First-principles data

With PBEsol, we obtain for Sb substituting for Ge in rhombohedral CsGeBr3 (R3m) (1 in 7) a substitution energy of 1.1 eV.
With PET-OMat-S (machine-learned potential), we obtain for an As_{N} center in MoN (P63/mmc) (1/16 substitution) a substitution energy of 4.0 eV.
Calculations on a P_{Se} center (site 5 of 5) in Pt3SSe5 (Cm) (1/15 substitution) with r²SCAN+D3(BJ) yield a substitution energy of 0.4 eV.
With rev-vdW-DF2, we obtain for Si substituting for As in Ag3AsO4 (P-43n) (1 in 4) (remark: doubtful: it includes the strain energy of another functional's geometry) a substitution energy of -4.1 eV.